crystal, space group, system, functional, result
Pd2In3, P-3m1, -, r²SCAN+SOC, electronic DOS in a window of about ±0.4 eV centered on the Fermi energy 0.256 states/eV per atom
WMo3, P2/m, "neutral N interstitial, 32-atom cell", r2SCAN meta-GGA, displacement d_max of the most displaced host atom 0.344 angstrom